First-principles data

We ran PBE on SnTi5BS3 [#186] and found that its mass density is 5.05 g cm⁻³, its energy relative to competing phases is 54 meV/atom, its E_coh per atom is 5.60 eV atom⁻¹ and its density of states at the Fermi level is 0.46 per eV per atom.

When AuLuPbSe3 [#63] is calculated with rev-vdW-DF2, the mass density is 9.31 g cm⁻³ and the energy relative to competing phases is 69 meV/atom.

When GaCl [#63] is calculated with r2SCAN+rVV10, the cell volume per atom is 23.6 Å3/atom.

When Co5Fe3B2 [#127] is calculated with r²SCAN, the cell volume per atom is 10.0 Å3/atom.